Calculated properties

We ran r²SCAN on Ge3Ir2Te3 in R-3 and found that its effective mass of electrons is 0.32 m_e. When C11H17NO9Zn in P1 is calculated with r2SCAN+rVV10, the effective mass of electrons is 24.00 m_e. When C15H12AgF3N4O3S in P-1 is calculated with r2SCAN+rVV10, the effective mass of electrons is 5.60 m_e. When C12H8N2O4S2 in C2/c is calculated with r2SCAN+rVV10, the effective mass of electrons is 11.00 m_e. We ran r2SCAN+rVV10 on Ca2Bi10O17 in Cm and found that its effective mass of electrons is 0.80 m_e. When K2MgGeTe4 in I-42m is calculated with r2SCAN+rVV10, the effective mass of electrons is 0.38 m_e. We ran r2SCAN+U on ludwigite-type Ni2CoO2(BO3) and found that its effective mass of electrons is 2.00 m_e. We ran r2SCAN+rVV10 on Ga2TeSeS in Cc and found that its effective mass of electrons is 0.37 m_e. When CsK2CaBr5 in Immm is calculated with r2SCAN+rVV10, the effective mass of electrons is 0.41 m_e. We ran r²SCAN on BaBO2(OH) in P21/c and found that its effective mass of electrons is 0.54 m_e. We ran r2SCAN+rVV10 on AgGaSnSe4 in I-4 and found that its effective mass of electrons is 0.19 m_e. We ran r2SCAN+rVV10 on C24H24O2S6 in P-1 and found that its effective mass of electrons is 2.50 m_e. We ran r²SCAN on NaBaRhH6 in F-43m and found that its effective mass of electrons is 0.68 m_e. We ran r²SCAN on Ca3SeS2 in P-3m1 and found that its effective mass of electrons is 0.42 m_e. We ran r2SCAN+U on MnFe3(PO4)4 in Pmn21 and found that its effective mass of electrons is 14.00 m_e. When Rb4CeAc3O8 in R-3m is calculated with r2SCAN+U, the effective mass of electrons is 0.49 m_e. When Rb2NdErTe4 in P2/m is calculated with r2SCAN+rVV10, the effective mass of electrons is 0.52 m_e. We ran r²SCAN on CaGeO3 in C2/c and found that its effective mass of electrons is 0.45 m_e. We ran r2SCAN+rVV10 on C5H5AlBr3N in P21/c and found that its effective mass of electrons is 12.00 m_e. We ran r2SCAN+rVV10 on Ca4BiNSe in Cmcm and found that its effective mass of electrons is 0.38 m_e. When C7H12CuN5S3 in P21/m is calculated with r2SCAN+rVV10, the effective mass of electrons is 3.40 m_e. When K2Ta4O11 in R-3c is calculated with r²SCAN, the effective mass of electrons is 1.60 m_e. We ran r2SCAN+rVV10 on In2SnBr6 in R3 and found that its effective mass of electrons is 0.76 m_e. When CsCdPdF6 in Imma is calculated with r²SCAN, the effective mass of electrons is 2.70 m_e.